DFT results

compound	case	theory	remark	log10 of the uptake rate on W(110) over that on SiO2 (150 °C)	log10 of the uptake rate on W(110) over that on SiO2 (250 °C)
bare W(110) versus amorphous SiO2 with 4.1 OH per nm²	initial uptake of (cyclopentadienyl)tris(dimethylamido)hafnium after the inhibitor (dimethylamino)trimethylsilane (100 Pa; a layer with a one-molecule gap in each cell wherever it stays), precursor at 10 Pa	transition-state theory on r²SCAN+rVV10 (no better than guessing on published processes)	this method missed its lab check on sticking probabilities; first steps on ideal surfaces, not a film's selectivity; one patch of a glass that a learned potential made; the slab has a lower form; this approach missed its lab check on selectivity; uptake on SiO2 is rough; uptake on W(110) may be too high	1.5	2.7